Simulation summary

compound & case & method & remark & quadrupole coupling C_Q of ¹⁷O [MHz] & field-gradient asymmetry η \\
\hline
low-density amorphous structure of InGaZnO4 at 5.53 grams per cubic centimetre & O atom (neighbours Ga at 1.85 Å (which has 4 O), Ga at 1.88 Å (4 O), In at 2.11 Å (5 O); 2.6 Å from the defect) at an O vacancy holding one H (charge -1; as H on metal; the missing O was bonded to 2 In and 1 Ga; nearest metals Ga at 2.0 Å, In at 2.6 Å, In at 2.9 Å, Ga at 2.9 Å and Zn at 3.3 Å) & LAK on r2SCAN geometries & such values missed their lab check; a learned potential made the glass; metals trap two of the electrons, and in HSE06 such forms are almost never as stable as charge +1 & 4.77 & 0.17 \\